r²SCAN+rVV10 gives one H2O molecule in Si28B6P4O75 model of BPSG with three B and two P for every 14 Si (at the bottleneck of one simulation cell, in a ring of 6 Si, 1 B, 1 P and 8 O atoms, centered 2.13 Å from the nearest atom of the unperturbed glass, shortest contact H–O 1.77 Å) (remark: not checked against measurements; the glass is a bond-switching model; a lower path may be missing) an ETS − E_gas for permeation (TS: highest point of the easiest path through the glass, gas: free-gas reference state) of -0.03 eV, an activation energy for diffusion, from the most stable site to the top of the easiest path through the glass of 0.95 eV and a ZPE correction to the permeation barrier of 0.12 eV. PBE0-D3(BJ) on r²SCAN+rVV10 geometries predicts that one HF molecule in porous organosilicate glass (SiCOH) with two methyl groups to three Si (modelled as Si27C18O45H54) (at one cell's bottleneck, centred 2.59 Å from the nearest atom of the undisturbed glass, closest contact H to O 2.27 Å) (remark: not checked against measurements; the glass is a bond-switching model; a lower path may be missing) has an ETS − E_gas for permeation (TS: highest point of the easiest path through the glass, gas: free-gas reference state) of -0.16 eV and an activation energy for diffusion, from the most stable site to the top of the easiest path through the glass of 0.30 eV. r²SCAN on r²SCAN+rVV10 geometries gives one N2 molecule in hydrogenated amorphous SiC with 42 atomic percent hydrogen (simulated as Si40C44H60) (in one cell's bottleneck window, ringed by 9 silicon and 9 carbon atoms, centered 1.51 Å from the nearest atom of the unperturbed matrix, closest approach 1.86 Å between nitrogen and hydrogen) (remark: not checked against measurements; the glass is a bond-switching model; the top is approximate, as no saddle converged) an ETS − E_gas for permeation (TS: highest point of the easiest path through the glass, gas: free-gas reference state) of 2.23 eV and an activation energy for diffusion, from the most stable site to the top of the easiest path through the glass of 2.30 eV. PBE0-D3(BJ) on r²SCAN+rVV10 geometries predicts that one HCl molecule in amorphous SiOCN with 11 at.% H (Si40O40N18C10H14 model) (at one cell's bottleneck, in a ring of 8 Si, 1 C, 2 N and 5 O atoms, centred 2.19 Å from the nearest atom of the undisturbed glass, closest contact H to H 2.09 Å) (remark: not checked against measurements; the glass is a bond-switching model; for the intact gas, which may also react with the glass) has an ETS − E_gas for permeation (TS: highest point of the easiest path through the glass, gas: free-gas reference state) of 0.45 eV and an activation energy for diffusion, from the most stable site to the top of the easiest path through the glass of 0.96 eV. rev-vdW-DF2 on r²SCAN+rVV10 geometries predicts that one Kr atom in Si32C16O48H32 model of organosilicate glass (SiCOH) in which one bridge in four is CH2 (migration bottleneck in a single cell, within a ring of 8 Si, 3 C and 5 O, nearest atom of the unperturbed glass 1.83 Å from the center, Kr–H the shortest contact at 2.37 Å) (remark: not checked against measurements; the glass is a bond-switching model) has an ETS − E_gas for permeation (TS: highest point of the easiest path through the glass, gas: free-gas reference state) of 0.98 eV and an activation energy for diffusion, from the most stable site to the top of the easiest path through the glass of 1.27 eV. r²SCAN on r²SCAN+rVV10 geometries gives one CH4 molecule in amorphous SiBCN with 8 at.% H (Si28B24N54C8H10 model) (remark: not checked against measurements; the glass is a bond-switching model; for the intact gas, which may also react with the glass) an energy barrier for permeation from the gas phase to the highest saddle point on the most favourable path through the glass, median across 5 simulation cells of 2.26 eV. rev-vdW-DF2 on r²SCAN+rVV10 geometries predicts that one H2 molecule in amorphous SiO2 of ordinary density, built by bond switching (remark: the same calculation in r2SCAN+rVV10 missed its lab check on average over such films; the glass is a bond-switching model; in some cells what the saddle joins is unconfirmed) has an energy barrier for permeation from the gas phase to the highest saddle point on the most favourable path through the glass, median across 5 simulation cells of 0.20 eV and a median migration energy Em of 5 model cells (deepest site to the peak of the lowest-barrier path across the glass) of 0.35 eV. PBE0-D3(BJ) on r²SCAN+rVV10 geometries gives one CO2 molecule in OSG (SiCOH) with one methyl group per three Si atoms (modeled as Si30C10O55H30) (at the migration bottleneck of one glass model, centred 2.36 Å from the nearest atom before gas insertion, tightest contact 2.35 Å from guest O to host H) (remark: not checked against measurements; the glass is a bond-switching model; one of the path's saddles is unconfirmed, so the barrier may be too low) an ETS − E_gas for permeation (TS: highest point of the easiest path through the glass, gas: free-gas reference state) of 0.57 eV and an activation energy for diffusion, from the most stable site to the top of the easiest path through the glass of 0.94 eV. r²SCAN on r²SCAN+rVV10 geometries gives one Ne atom in hydrogen-free silicon oxycarbide glass with 9 atomic percent carbon (simulated as Si42C10O64) (at the bottleneck of one simulation cell, within a ring of 9 Si and 9 O, centered 2.44 Å from the nearest atom of the unperturbed glass, shortest contact Ne···O 2.49 Å) (remark: not checked against measurements; the glass is a bond-switching model) an ETS − E_gas for permeation (TS: highest point of the easiest path through the glass, gas: free-gas reference state) of 0.14 eV and an activation energy for diffusion, from the most stable site to the top of the easiest path through the glass of 0.19 eV. r²SCAN on r²SCAN+rVV10 geometries predicts that one CO2 molecule in Si36N22C28H54 model of a-SiCN:H at 39 at% H (at the migration bottleneck of one glass model, centred 2.18 Å from the nearest atom before gas insertion, tightest contact 2.37 Å from guest O to host H) (remark: not checked against measurements; the glass is a bond-switching model; for the intact gas, which may also react with the glass; the top is approximate, as no saddle converged) has an ETS − E_gas for permeation (TS: highest point of the easiest path through the glass, gas: free-gas reference state) of 0.18 eV and an activation energy for diffusion, from the most stable site to the top of the easiest path through the glass of 0.35 eV. r²SCAN on r²SCAN+rVV10 geometries predicts that one Ne atom in Si2N2O in non-crystalline form (single-cell bottleneck in a ring containing 5 silicon, 4 nitrogen and 1 oxygen atoms, center-to-nearest-atom distance 1.85 Å in the pristine glass, closest approach 2.19 Å between Ne and O) (remark: not checked against measurements; a learned potential made the glass) has an ETS − E_gas for permeation (TS: highest point of the easiest path through the glass, gas: free-gas reference state) of 2.37 eV and an activation energy for diffusion, from the most stable site to the top of the easiest path through the glass of 2.38 eV. r²SCAN+rVV10 gives one Kr atom in Si4O5N2 in non-crystalline form (single-cell bottleneck in a ring containing 7 silicon, 3 nitrogen and 4 oxygen atoms, center-to-nearest-atom distance 2.1 Å in the pristine glass, closest approach 2.56 Å between Kr and O) (remark: not checked against measurements; a learned potential made the glass) an ETS − E_gas for permeation (TS: highest point of the easiest path through the glass, gas: free-gas reference state) of 3.49 eV, an activation energy for diffusion, from the most stable site to the top of the easiest path through the glass of 3.36 eV and a ZPE correction to the permeation barrier of 0.02 eV. rev-vdW-DF2 on r²SCAN+rVV10 geometries gives one CO2 molecule in hydrogenated amorphous carbon with 36 atomic percent hydrogen (simulated as C96H54) (remark: not checked against measurements; the glass is a bond-switching model; for the intact gas, which may also react with the glass) an energy barrier for permeation from the gas phase to the highest saddle point on the most favourable path through the glass, median across 5 simulation cells of 1.96 eV and a median migration energy Em of 5 model cells (deepest site to the peak of the lowest-barrier path across the glass) of 1.96 eV. r²SCAN+rVV10 gives one Ar atom in amorphous Al2SiO5 (at one cell's bottleneck, in a ring of 5 Al and 5 O atoms, centred 1.04 Å from the nearest atom of the undisturbed glass, closest contact Ar to O 2.46 Å) (remark: not checked against measurements; a learned potential made the glass; bonds of the glass change) an ETS − E_gas for permeation (TS: highest point of the easiest path through the glass, gas: free-gas reference state) of 4.07 eV, an activation energy for diffusion, from the most stable site to the top of the easiest path through the glass of 3.33 eV and a ZPE correction to the permeation barrier of 0.03 eV. r²SCAN on r²SCAN+rVV10 geometries predicts that one Ne atom in amorphous SiO2 with one OH group per six Si atoms (Si36O75H6 model) (at the bottleneck of one simulation cell, within a ring of 7 Si and 7 O, centered 2.1 Å from the nearest atom of the unperturbed glass, shortest contact Ne···O 2.34 Å) (remark: not checked against measurements; the glass is a bond-switching model) has an ETS − E_gas for permeation (TS: highest point of the easiest path through the glass, gas: free-gas reference state) of 0.52 eV and an activation energy for diffusion, from the most stable site to the top of the easiest path through the glass of 0.59 eV. r²SCAN on r²SCAN+rVV10 geometries gives one Ne atom in Nb2O5 in non-crystalline form (at the bottleneck of one simulation cell, within a ring of 5 Nb and 5 O, centered 2.02 Å from the nearest atom of the unperturbed glass, shortest contact Ne···O 2.32 Å) (remark: not checked against measurements; a learned potential made the glass; the top is approximate, as no saddle converged) an ETS − E_gas for permeation (TS: highest point of the easiest path through the glass, gas: free-gas reference state) of 1.16 eV and an activation energy for diffusion, from the most stable site to the top of the easiest path through the glass of 1.13 eV. r²SCAN+rVV10 predicts that one NH3 molecule in a-SiN:H with 20 at.% H (Si44N62H26 model) (at the bottleneck of one simulation cell, within a ring of 8 Si and 8 N, centered 1.26 Å from the nearest atom of the unperturbed glass, shortest contact H···N 1.48 Å) (remark: not checked against measurements; the glass is a bond-switching model; for the intact gas, which may also react with the glass) has an ETS − E_gas for permeation (TS: highest point of the easiest path through the glass, gas: free-gas reference state) of 1.74 eV, an activation energy for diffusion, from the most stable site to the top of the easiest path through the glass of 2.92 eV and a ZPE correction to the permeation barrier of 0.14 eV. r²SCAN+rVV10 predicts that one CO2 molecule in phosphosilicate glass with one P to eight Si (modelled as Si32P4O74) (at one cell's bottleneck, in a ring of 12 Si and 12 O atoms, centred 2.03 Å from the nearest atom of the undisturbed glass, closest contact C to O 2.42 Å) (remark: not checked against measurements; the glass is a bond-switching model) has an ETS − E_gas for permeation (TS: highest point of the easiest path through the glass, gas: free-gas reference state) of 0.51 eV, an activation energy for diffusion, from the most stable site to the top of the easiest path through the glass of 1.00 eV and a ZPE correction to the permeation barrier of 0.04 eV. r²SCAN on r²SCAN+rVV10 geometries predicts that one Ar atom in GeS2 in non-crystalline form (at the migration bottleneck of one glass model, centred 2.34 Å from the nearest atom before gas insertion, tightest contact 3.11 Å from guest Ar to host S) (remark: not checked against measurements; a learned potential made the glass; what the saddle joins is unconfirmed; the barrier is only a lower bound for its path) has an ETS − E_gas for permeation (TS: highest point of the easiest path through the glass, gas: free-gas reference state) of 0.82 eV and an activation energy for diffusion, from the most stable site to the top of the easiest path through the glass of 0.82 eV. rev-vdW-DF2 on r²SCAN+rVV10 geometries gives one H2 molecule in methyl-terminated OSG (SiCOH) with Me/Si = 1.0 (Si22C22O33H66 cell) (one amorphous cell, at the diffusion path's bottleneck, nearest atom 2.13 Å from its center in the gas-free matrix, minimum penetrant–matrix distance H–H 2.26 Å) (remark: not checked against measurements; the glass is a bond-switching model) an ETS − E_gas for permeation (TS: highest point of the easiest path through the glass, gas: free-gas reference state) of 0.13 eV and an activation energy for diffusion, from the most stable site to the top of the easiest path through the glass of 0.26 eV. r²SCAN on r²SCAN+rVV10 geometries predicts that one H2 molecule in amorphous SiOₓ with x = 1.75 (modelled as Si40O70) (at one cell's bottleneck, in a ring of 8 Si and 7 O atoms, centred 2.19 Å from the nearest atom of the undisturbed glass, closest contact H to O 2.22 Å) (remark: not checked against measurements; the glass is a bond-switching model) has an ETS − E_gas for permeation (TS: highest point of the easiest path through the glass, gas: free-gas reference state) of 0.48 eV and an activation energy for diffusion, from the most stable site to the top of the easiest path through the glass of 0.53 eV. r²SCAN+rVV10 gives one Ar atom in fluorine-doped silicate glass (SiOF) with 7 at% F (Si36F8O68 supercell) (remark: not checked against measurements; the glass is a bond-switching model) an energy barrier for permeation from the gas phase to the highest saddle point on the most favourable path through the glass, median across 5 simulation cells of 0.64 eV, a permeation barrier including zero-point energy, from the gas phase to the top of the easiest path through the glass (median over 5 cells) of 0.66 eV, a median migration energy Em of 5 model cells (deepest site to the peak of the lowest-barrier path across the glass) of 0.90 eV and a migration energy Em including zero-point energy (highest point of the easiest path across the glass, relative to the most stable site, 5-cell median) of 0.91 eV. PBE0-D3(BJ) on r²SCAN+rVV10 geometries gives one H2O molecule in Si44O66 model of amorphous SiOₓ with x = 1.5 (at the bottleneck of one simulation cell, within a ring of 10 Si and 9 O, centered 2.52 Å from the nearest atom of the unperturbed glass, shortest contact H···O 1.76 Å) (remark: not checked against measurements; the glass is a bond-switching model) an ETS − E_gas for permeation (TS: highest point of the easiest path through the glass, gas: free-gas reference state) of -0.14 eV and an activation energy for diffusion, from the most stable site to the top of the easiest path through the glass of 0.40 eV. PBE0-D3(BJ) on r²SCAN+rVV10 geometries predicts that one Ne atom in TiO2 in non-crystalline form (at the bottleneck of one simulation cell, within a ring of 5 Ti and 5 O, centered 1.64 Å from the nearest atom of the unperturbed glass, shortest contact Ne···O 2.23 Å) (remark: not checked against measurements; a learned potential made the glass) has an ETS − E_gas for permeation (TS: highest point of the easiest path through the glass, gas: free-gas reference state) of 1.73 eV and an activation energy for diffusion, from the most stable site to the top of the easiest path through the glass of 1.65 eV.